Calculations on YSc3As3S in Amm2, no. 38 with DFT-LDA yield a calculated bandgap of 0.0 eV.